DFT results

DFT (PBE) gives Sc₂Ga₂PN₃ in I4/mmm, tetragonal (remark: doubtful: the cell and its end members may not have kept one structure) a ΔH_mix relative to GaScN₂ (P4/mmm) and GaScP₂ (P4/mmm) of 158.4 meV/atom.